Q: What does PET-MAD-S 1.6 (machine-learned potential) give for BiMgBaF in P4/nmm?
A: The E_f is -2.13 eV per atom.

Task: estimate the rev-vdW-DF2 result for Al3B5N6As2 in Pmm2.
Answer: E_f -0.34 eV per atom

Task: estimate the DFT-PBEsol result for V₃Si₅Ge in C2.
Answer: E_f -0.52 eV per atom

Q: What does DFT-HSE06 give for Au3GaSbBi in P21/m (remark: doubtful: it includes the strain energy of another functional's geometry)?
A: The E_f is -0.04 eV per atom.

Q: What does SCAN+rVV10 give for NaBaAgGeS4 in I-4?
A: The E_f is -1.20 eV per atom.

Task: estimate the DFT-HSE06 result for SnCs₂Cl₅Br in I4mm.
Answer: E_f -1.59 eV per atom

Task: estimate the DFT-PBEsol result for Sn₂Zn₂SiO₈ in C2/m.
Answer: E_f -1.75 eV per atom

Task: estimate the PBEsol+D3(BJ) result for CuBaPS₄ in I4̄.
Answer: E_f -0.92 eV per atom

Q: What does DFT-PBEsol give for In₂Cd₂O₅ in R3m?
A: The E_f is -1.34 eV per atom.

Q: What does DFT-PBEsol give for AgCo₄Ti₃ in R3̄m?
A: The E_f is -0.28 eV per atom.

Task: estimate the DFT-r2SCAN result for TiHfC in R3m.
Answer: E_f -0.78 eV per atom

Q: What does vdW-DF-C09 give for lead scandium tantalate in P4/mmm (remark: doubtful: it includes the strain energy of another functional's geometry)?
A: The E_f is -2.61 eV per atom.

Task: estimate the MS1 result for ZnCd₅Se₃Te₃ in P3m1 (remark: doubtful: it includes the strain energy of another functional's geometry).
Answer: E_f -0.52 eV per atom

Task: estimate the HSE06+D3(BJ) result for Zr₃SSe₃Te₂ in P3m1 (remark: doubtful: it includes the strain energy of another functional's geometry).
Answer: E_f -1.40 eV per atom

Q: What does WC give for Zr₄B₂SbS in P6̄m2 (remark: doubtful: it includes the strain energy of another functional's geometry)?
A: The E_f is -1.02 eV per atom.

Q: What does DFT-r2SCAN give for Fr4Mg2Se3S in Cm?
A: The E_f is -1.44 eV per atom.

Q: What does optPBE-vdW give for In5GaP3Sb3 in P3m1?
A: The E_f is -0.13 eV per atom.

Task: estimate the DFT-PBEsol result for NbHf₂TiO₈ in C222 (remark: doubtful).
Answer: E_f -3.16 eV per atom

Task: estimate the optB88-vdW result for Sn₄Ag₂Co in C2/m (remark: doubtful: it includes the strain energy of another functional's geometry).
Answer: E_f 0.00 eV per atom

Q: What does vdW-DF-C09 give for C₁₂H₁₀I₂ZnN₂O₄ in P1̄ (remark: doubtful: it includes the strain energy of another functional's geometry)?
A: The E_f is -0.32 eV per atom.

Task: estimate the DFT-r2SCAN result for Cu₂MgSiSe₄ in I4̄2m.
Answer: E_f -0.65 eV per atom

Q: What does DFT (LDA) give for NiPtPdSi₃ in Pmm2 (remark: doubtful: it includes the strain energy of another functional's geometry)?
A: The E_f is -0.38 eV per atom.

Q: What does DFT-PBEsol give for Ag₂BeGeSe₄ in Aem2?
A: The E_f is -0.25 eV per atom.

Q: What does DFT-HSE06 give for TiZr₃Sb₄ in P6̄m2 (ordered, space group P6̄m2, 50% unlike pairs) (remark: doubtful: it includes the strain energy of another functional's geometry)?
A: The E_f is -0.72 eV per atom.